{"formula": "Pd6 cluster on Ta(110)", "case": "lowest heaped or upright form", "xc": "r2SCAN+rVV10", "shortest Pd-Pd distance within the cluster [Å]": 2.61, "shortest distance to a surface Ta atom [Å]": 2.52, "net Bader charge on the cluster [e]": -3.46, "net Hirshfeld spin moment on the cluster [μB]": 0.0, "adhesion energy against the free cluster frozen in this shape (positive if bound) [eV]": 20.51}
{"formula": "Pd_4/AlN(10-10) (clean surface)", "case": "lowest flat-lying form", "xc": "r2SCAN+rVV10", "shortest Pd-Pd distance within the cluster [Å]": 2.58, "shortest distance to a surface N atom [Å]": 2.02, "net Bader charge on the cluster [e]": -1.02, "net Hirshfeld spin moment on the cluster [μB]": 1.6, "adhesion energy against the free cluster frozen in this shape (positive if bound) [eV]": 8.90}
{"formula": "Pd6 cluster on Cu(100)", "case": "lowest heaped or upright form", "xc": "r2SCAN+rVV10", "shortest Pd-Pd distance within the cluster [Å]": 2.62, "shortest distance to a surface Cu atom [Å]": 2.46, "net Bader charge on the cluster [e]": -1.06, "net Hirshfeld spin moment on the cluster [μB]": 0.0, "adhesion energy against the free cluster frozen in this shape (positive if bound) [eV]": 13.67}
{"formula": "Pd_6 on clean α-Al2O3(0001)", "case": "lowest flat-lying form", "xc": "r2SCAN+rVV10", "remark": "the flat form isn't level", "shortest Pd-Pd distance within the cluster [Å]": 2.51, "shortest distance to a surface O atom [Å]": 2.23, "net Bader charge on the cluster [e]": -0.40, "net Hirshfeld spin moment on the cluster [μB]": 1.9, "adhesion energy against the free cluster frozen in this shape (positive if bound) [eV]": 6.26}
{"formula": "a 2-atom Pd cluster on graphene", "case": "lowest flat-lying form", "xc": "r2SCAN+rVV10", "shortest Pd-Pd distance within the cluster [Å]": 2.67, "shortest distance to a surface C atom [Å]": 2.14, "net Bader charge on the cluster [e]": 0.28, "net Hirshfeld spin moment on the cluster [μB]": 0.0, "adhesion energy against the free cluster frozen in this shape (positive if bound) [eV]": 2.24}
{"formula": "a 3-atom Pd cluster on Co(0001)", "case": "lowest flat-lying form", "xc": "RPBE", "shortest Pd-Pd distance within the cluster [Å]": 2.81, "shortest distance to a surface Co atom [Å]": 2.49, "net Bader charge on the cluster [e]": -0.59, "net Hirshfeld spin moment on the cluster [μB]": 0.9, "adhesion energy against the free cluster frozen in this shape (positive if bound) [eV]": 6.39}
{"formula": "Pd_4/ML-MoS2 (ML = monolayer)", "case": "lowest heaped or upright form", "xc": "r2SCAN+rVV10", "shortest Pd-Pd distance within the cluster [Å]": 2.62, "shortest distance to a surface S atom [Å]": 2.25, "net Bader charge on the cluster [e]": 0.38, "net Hirshfeld spin moment on the cluster [μB]": 0.0, "adhesion energy against the free cluster frozen in this shape (positive if bound) [eV]": 4.58}
{"formula": "cluster of 3 Pd atoms on the bare monoclinic HfO2(-111) surface", "case": "lowest heaped or upright form", "xc": "r2SCAN+rVV10", "shortest Pd-Pd distance within the cluster [Å]": 2.49, "shortest distance to a surface O atom [Å]": 2.17, "net Bader charge on the cluster [e]": -0.08, "net Hirshfeld spin moment on the cluster [μB]": 0.0, "adhesion energy against the free cluster frozen in this shape (positive if bound) [eV]": 3.75}
{"formula": "a 4-atom Pd cluster on monolayer h-BN", "case": "lowest flat-lying form", "xc": "r2SCAN+rVV10", "shortest Pd-Pd distance within the cluster [Å]": 2.55, "shortest distance to a surface B atom [Å]": 2.22, "net Bader charge on the cluster [e]": 0.09, "net Hirshfeld spin moment on the cluster [μB]": 2.0, "adhesion energy against the free cluster frozen in this shape (positive if bound) [eV]": 1.47}
{"formula": "Pd_4 on clean W-terminated WC(0001)", "case": "lowest heaped or upright form", "xc": "r2SCAN+rVV10", "shortest Pd-Pd distance within the cluster [Å]": 2.60, "shortest distance to a surface W atom [Å]": 2.59, "net Bader charge on the cluster [e]": -1.63, "net Hirshfeld spin moment on the cluster [μB]": 0.0, "adhesion energy against the free cluster frozen in this shape (positive if bound) [eV]": 11.02}
{"formula": "5-atom Pd cluster on clean W2N(001) in the tetragonal β-Mo2N structure type", "case": "lowest flat-lying form", "xc": "DFT (PBEsol)", "remark": "the surface is metastable, as it has a lower form", "shortest Pd-Pd distance within the cluster [Å]": 2.82, "shortest distance to a surface N atom [Å]": 2.15, "net Bader charge on the cluster [e]": -2.11, "net Hirshfeld spin moment on the cluster [μB]": 0.0, "adhesion energy against the free cluster frozen in this shape (positive if bound) [eV]": 18.59}
{"formula": "2-atom palladium cluster on the (111) surface of silicon, each top Si atom capped by one H", "case": "lowest form found, including any reaction with the surface", "xc": "r2SCAN+rVV10", "remark": "it reacts with the surface, and a lower structure may well be missing", "shortest Pd-Pd distance within the cluster [Å]": 2.82, "shortest distance to a surface H atom [Å]": 2.00, "net Hirshfeld spin moment on the cluster [μB]": 0.0, "adhesion energy against the free cluster frozen in this shape (positive if bound) [eV]": 6.02}
{"formula": "Pd_5/GaN(10-10) (clean surface)", "case": "lowest heaped or upright form", "xc": "r2SCAN+rVV10", "shortest Pd-Pd distance within the cluster [Å]": 2.53, "shortest distance to a surface N atom [Å]": 2.18, "net Bader charge on the cluster [e]": -0.02, "net Hirshfeld spin moment on the cluster [μB]": 0.1, "adhesion energy against the free cluster frozen in this shape (positive if bound) [eV]": 7.92}
{"formula": "Pd_2/ML-WSe2 (ML = monolayer)", "case": "lowest flat-lying form", "xc": "r2SCAN+rVV10", "shortest Pd-Pd distance within the cluster [Å]": 3.02, "shortest distance to a surface Se atom [Å]": 2.39, "net Bader charge on the cluster [e]": 0.08, "net Hirshfeld spin moment on the cluster [μB]": 0.0, "adhesion energy against the free cluster frozen in this shape (positive if bound) [eV]": 3.75}
{"formula": "a 6-atom Pd cluster on bare TiN(100)", "case": "lowest flat-lying form", "xc": "r2SCAN+rVV10", "shortest Pd-Pd distance within the cluster [Å]": 2.68, "shortest distance to a surface N atom [Å]": 2.10, "net Bader charge on the cluster [e]": -1.56, "net Hirshfeld spin moment on the cluster [μB]": 0.0, "adhesion energy against the free cluster frozen in this shape (positive if bound) [eV]": 11.43}
{"formula": "a 5-atom Pd cluster on bare θ-TaN(0001), ending in Ta", "case": "lowest flat-lying form", "xc": "DFT (PBEsol)", "shortest Pd-Pd distance within the cluster [Å]": 2.88, "shortest distance to a surface Ta atom [Å]": 2.57, "net Bader charge on the cluster [e]": -3.30, "net Hirshfeld spin moment on the cluster [μB]": 0.0, "adhesion energy against the free cluster frozen in this shape (positive if bound) [eV]": 23.40}